DFT results

According to HSE06 (relaxed in HSE06), an interstitial H2 molecule in amorphous In-Ga oxide (In:Ga = 3:1) (remark: a learned potential made the glass; not checked against measurements) has a site-to-site standard deviation of the lowest barrier for splitting H2 into one metal-bonded hydrogen and a hydroxyl group in a single hop (sites beside voids, charge 0) of 0.12 eV and a standard deviation of the lowest single-hop H2 migration barrier over void-adjacent sites in charge state 0 of 0.65 eV. According to r²SCAN, a H2 molecule at an interstitial site in amorphous InGaZnO with an In:Ga:Zn ratio of 2:1:2 (remark: a learned potential made the glass; not checked against measurements) has a site-to-site standard deviation of the lowest barrier for splitting H2 into one metal-bonded hydrogen and a hydroxyl group in a single hop (sites beside voids, charge 0) of 0.03 eV and a standard deviation of the lowest single-hop H2 migration barrier over void-adjacent sites in charge state 0 of 0.28 eV. According to HSE06, a H2 molecule at an interstitial site in amorphous InGaZnO with an In:Ga:Zn ratio of 4:1:1 (remark: a learned potential made the glass; not checked against measurements) has a site-to-site standard deviation of the lowest barrier for splitting H2 into one metal-bonded hydrogen and a hydroxyl group in a single hop (sites beside voids, charge 0) of 0.21 eV and a standard deviation of the lowest single-hop H2 migration barrier over void-adjacent sites in charge state 0 of 0.59 eV. According to HISS, interstitial H2 in a-InGaZnO4 (cooling rate 3 K/ps) (remark: a learned potential made the glass; not checked against measurements) has a site-to-site standard deviation of the lowest barrier for splitting H2 into one metal-bonded hydrogen and a hydroxyl group in a single hop (sites beside voids, charge 0) of 0.27 eV and a standard deviation of the lowest single-hop H2 migration barrier over void-adjacent sites in charge state 0 of 0.40 eV. According to r²SCAN, the H2 interstitial in amorphous In-Ga oxide with a cation ratio of In:Ga = 1:5 (remark: a learned potential made the glass; not checked against measurements) has a standard deviation of the lowest single-hop H2 migration barrier over void-adjacent sites in charge state 0 of 0.36 eV and a site-to-site standard deviation of the lowest barrier for splitting H2 into one metal-bonded hydrogen and a hydroxyl group in a single hop (sites beside voids, charge 0) of 0.23 eV. At the r²SCAN level, the H2 interstitial in amorphous Ga-Zn oxide with a cation ratio of Ga:Zn = 2:1 (remark: a learned potential made the glass; not checked against measurements) shows a standard deviation of the lowest single-hop H2 migration barrier over void-adjacent sites in charge state 0 of 0.45 eV and a site-to-site standard deviation of the lowest barrier for splitting H2 into one metal-bonded hydrogen and a hydroxyl group in a single hop (sites beside voids, charge 0) of 0.20 eV. At the HSE06 (relaxed in HSE06) level, the H2 interstitial in amorphous Ga2O3 (remark: a learned potential made the glass; not checked against measurements) shows a site-to-site standard deviation of the lowest barrier for splitting H2 into one metal-bonded hydrogen and a hydroxyl group in a single hop (sites beside voids, charge 0) of 0.34 eV and a standard deviation of the lowest single-hop H2 migration barrier over void-adjacent sites in charge state 0 of 0.23 eV. At the HSE06 level, a H2 molecule at an interstitial site in amorphous InGaZnO with an In:Ga:Zn ratio of 1:2:1 (remark: a learned potential made the glass; not checked against measurements) shows a site-to-site standard deviation of the lowest barrier for splitting H2 into one metal-bonded hydrogen and a hydroxyl group in a single hop (sites beside voids, charge 0) of 0.22 eV and a standard deviation of the lowest single-hop H2 migration barrier over void-adjacent sites in charge state 0 of 0.45 eV.